compound  space group  theory  result
CSi3Sm5  P63/mcm  r2SCAN meta-GGA  mean net atomic charge of Sm from Bader analysis 1.48 e; mean net atomic charge of Si from Bader analysis -1.83 e; mean net atomic charge of C from Bader analysis -1.94 e
Co3Si2Y  Imma  r2SCAN meta-GGA  mean net atomic charge of Y from Bader analysis 1.71 e; mean net atomic charge of Co from Bader analysis -0.66 e; mean net atomic charge of Si from Bader analysis 0.13 e
ZrCo3Si2  P6/mmm  r2SCAN meta-GGA  mean net atomic charge of Zr from Bader analysis 1.77 e; mean net atomic charge of Co from Bader analysis -0.68 e; mean net atomic charge of Si from Bader analysis 0.13 e
Cu3Fe(PO4)4  Pm  r²SCAN+U  mean net atomic charge of Cu from Bader analysis 1.40 e; mean net atomic charge of Fe from Bader analysis 2.04 e; mean net atomic charge of P from Bader analysis 3.87 e; mean net atomic charge of O from Bader analysis -1.36 e
CaO5PdV  P-1  r2SCAN meta-GGA  mean net atomic charge of Ca from Bader analysis 1.65 e; mean net atomic charge of Pd from Bader analysis 1.31 e; mean net atomic charge of V from Bader analysis 2.24 e; mean net atomic charge of O from Bader analysis -1.04 e
Au3FeO6  C2/m  r²SCAN+U  mean net atomic charge of Fe from Bader analysis 1.98 e; mean net atomic charge of Au from Bader analysis 1.22 e; mean net atomic charge of O from Bader analysis -0.94 e
Ba2Ni2Ir  R-3m  r²SCAN+rVV10  mean net atomic charge of Ni from Bader analysis -0.26 e; mean net atomic charge of Ir from Bader analysis -1.03 e
HfAg2Zn3  P4/mmm  r2SCAN meta-GGA  mean net atomic charge of Hf from Bader analysis 0.98 e; mean net atomic charge of Ag from Bader analysis -0.31 e; mean net atomic charge of Zn from Bader analysis -0.12 e
VWCrMn  F-43m  r2SCAN meta-GGA  mean net atomic charge of V from Bader analysis 0.87 e; mean net atomic charge of W from Bader analysis -0.48 e; mean net atomic charge of Cr from Bader analysis 0.04 e; mean net atomic charge of Mn from Bader analysis -0.42 e
BeTe2Zn  I-42d  r²SCAN+rVV10  mean net atomic charge of Zn from Bader analysis 0.58 e; mean net atomic charge of Be from Bader analysis 1.55 e; mean net atomic charge of Te from Bader analysis -1.07 e
In2NNi4  I4/mmm  r2SCAN meta-GGA  mean net atomic charge of Ni from Bader analysis 0.10 e; mean net atomic charge of In from Bader analysis 0.42 e; mean net atomic charge of N from Bader analysis -1.22 e
SSe2Sr3  Immm  r²SCAN+rVV10  mean net atomic charge of Sr from Bader analysis 1.51 e; mean net atomic charge of Se from Bader analysis -1.50 e; mean net atomic charge of S from Bader analysis -1.53 e
CoNi  C2  r2SCAN meta-GGA  mean net atomic charge of Co from Bader analysis 0.12 e; mean net atomic charge of Ni from Bader analysis -0.12 e
O7P2PdZn  Imma  r2SCAN meta-GGA  mean net atomic charge of Zn from Bader analysis 1.51 e; mean net atomic charge of Pd from Bader analysis 0.95 e; mean net atomic charge of P from Bader analysis 3.87 e; mean net atomic charge of O from Bader analysis -1.46 e
ZrFe4Ir  F-43m  r2SCAN meta-GGA  mean net atomic charge of Zr from Bader analysis 1.65 e; mean net atomic charge of Fe from Bader analysis -0.09 e; mean net atomic charge of Ir from Bader analysis -1.31 e
C12H11Br2CuN3  P21  r²SCAN+rVV10  mean net atomic charge of Cu from Bader analysis 1.03 e; mean net atomic charge of C from Bader analysis 0.23 e; mean net atomic charge of N from Bader analysis -1.30 e; mean net atomic charge of H from Bader analysis 0.07 e; mean net atomic charge of Br from Bader analysis -0.36 e
Ni3S2Se2Sn  C2  r2SCAN meta-GGA  mean net atomic charge of Ni from Bader analysis 0.53 e; mean net atomic charge of Sn from Bader analysis 1.25 e; mean net atomic charge of Se from Bader analysis -0.59 e; mean net atomic charge of S from Bader analysis -0.82 e
GeS8V4  I-4m2  r2SCAN meta-GGA  mean net atomic charge of Ge from Bader analysis 1.36 e; mean net atomic charge of V from Bader analysis 1.48 e; mean net atomic charge of S from Bader analysis -0.91 e
Na3AcNp2Te6  C2/m  r²SCAN+rVV10  mean net atomic charge of Na from Bader analysis 0.86 e; mean net atomic charge of Ac from Bader analysis 1.89 e; mean net atomic charge of Np from Bader analysis 1.68 e; mean net atomic charge of Te from Bader analysis -1.30 e
Na3Se6TaTl2  C2/m  r²SCAN+rVV10  mean net atomic charge of Na from Bader analysis 0.86 e; mean net atomic charge of Tl from Bader analysis 0.69 e; mean net atomic charge of Ta from Bader analysis 1.96 e; mean net atomic charge of Se from Bader analysis -0.99 e
F6LiRhSr  P312  r2SCAN meta-GGA  mean net atomic charge of Li from Bader analysis 0.92 e; mean net atomic charge of Sr from Bader analysis 1.76 e; mean net atomic charge of Rh from Bader analysis 1.67 e; mean net atomic charge of F from Bader analysis -0.72 e
AuPt  Cmmm  r2SCAN meta-GGA  mean net atomic charge of Pt from Bader analysis -0.06 e; mean net atomic charge of Au from Bader analysis 0.06 e
CaIn6La  P4/mmm  r2SCAN meta-GGA  mean net atomic charge of Ca from Bader analysis 1.29 e; mean net atomic charge of La from Bader analysis 1.23 e; mean net atomic charge of In from Bader analysis -0.42 e
Cl8CoNa6  R-3m  r²SCAN+U  mean net atomic charge of Na from Bader analysis 0.88 e; mean net atomic charge of Co from Bader analysis 1.28 e; mean net atomic charge of Cl from Bader analysis -0.82 e
Br6Pb4Te  Cm  r²SCAN+rVV10  mean net atomic charge of Pb from Bader analysis 1.12 e; mean net atomic charge of Te from Bader analysis -0.70 e; mean net atomic charge of Br from Bader analysis -0.63 e
MnMoO6Te  P21212  r²SCAN+U+rVV10  mean net atomic charge of Mn from Bader analysis 1.59 e; mean net atomic charge of Mo from Bader analysis 2.75 e; mean net atomic charge of Te from Bader analysis 2.47 e; mean net atomic charge of O from Bader analysis -1.14 e
Ce2Np2S7  Imm2  r2SCAN meta-GGA  mean net atomic charge of Ce from Bader analysis 1.94 e; mean net atomic charge of Np from Bader analysis 2.00 e; mean net atomic charge of S from Bader analysis -1.12 e
C14H15ClN2  P21  r²SCAN+rVV10  mean net atomic charge of C from Bader analysis 0.14 e; mean net atomic charge of H from Bader analysis 0.05 e; mean net atomic charge of N from Bader analysis -1.24 e; mean net atomic charge of Cl from Bader analysis -0.28 e
AlBi2Ti8  C2/m  r2SCAN meta-GGA  mean net atomic charge of Ti from Bader analysis 0.49 e; mean net atomic charge of Al from Bader analysis -1.06 e; mean net atomic charge of Bi from Bader analysis -1.43 e
Ge4La2PdPt3  P-4m2  r2SCAN meta-GGA  mean net atomic charge of La from Bader analysis 1.65 e; mean net atomic charge of Pd from Bader analysis -0.54 e; mean net atomic charge of Pt from Bader analysis -1.19 e; mean net atomic charge of Ge from Bader analysis 0.21 e
In2NiY6  P-62m  r2SCAN meta-GGA  mean net atomic charge of Y from Bader analysis 1.22 e; mean net atomic charge of Ni from Bader analysis -2.85 e; mean net atomic charge of In from Bader analysis -2.24 e
AlIn2Sc9  P4/mmm  r2SCAN meta-GGA  mean net atomic charge of In from Bader analysis -2.42 e; mean net atomic charge of Al from Bader analysis -2.40 e